Formula	Symmetry	Functional	Remark	Mixing enthalpy with respect to I4/mcm Ti2Si and I4/mcm Nb2Si [meV atom⁻¹]
titanium niobium silicide TiNb3Si2	Fmm2	vdW-DF-cx	doubtful: it includes the strain energy of another functional's geometry	-13.31